| Compound | Symmetry | Theory | B0 [GPa] |
|---|---|---|---|
| Hf₄TaRu₅ | P4/mmm | DFT-r2SCAN | 219 |
| Ni₃RhPt₂ | P4/mmm | DFT-r2SCAN | 234 |
| Ca2AgZn3 | Cm | DFT-r2SCAN | 52 |
| Mg₂Au₄ZnAl | R3̄m | DFT-r2SCAN | 112 |
| Mg₂CdBr₆·12H₂O | R3̄ | r²SCAN+rVV10 | 14 |
| Ni2AgAl3 | P4/mmm | DFT-r2SCAN | 143 |
| Hf₂Zr₂N₃ | C2/m | DFT-r2SCAN | 219 |
| Ca₂CoIr₂ | Immm | DFT-r2SCAN | 104 |
| BaPd₂Al | R3̄m | DFT-r2SCAN | 58 |
| BaFeCoP2 | I-4m2 | DFT-r2SCAN | 68 |
| Ca₅Pd₂Bi | I4/mcm | DFT-r2SCAN | 38 |
| Y₂Au₃Ga₂ | C2/m | DFT-r2SCAN | 103 |
| CrIr₅ | Cmmm | DFT-r2SCAN | 327 |
| LaGaGe | P3m1 | DFT-r2SCAN | 70 |
| MgRh₃(SO₄)₆ | R3 | DFT-r2SCAN | 64 |
| Y₁₃Sc₃ | Amm2 | DFT-r2SCAN | 43 |
| CuFeCrS4 | P4122 | DFT-r2SCAN | 95 |
| Sc₂Mg₂Cu₂AgZn | P4̄m2 | DFT-r2SCAN | 82 |
| LaFe₂SiN | Cmcm | DFT-r2SCAN | 130 |
| Sr₂AuSi₃ | Fmmm | DFT-r2SCAN | 70 |
| TiSn₄O₁₀ | P1̄ | DFT-r2SCAN | 212 |
| Fe₅Co₆Zn | Immm | DFT-r2SCAN | 208 |
| HgZnS₂ | R3m | DFT-r2SCAN | 66 |
| ZrFeSi₂ | Cmce | DFT-r2SCAN | 140 |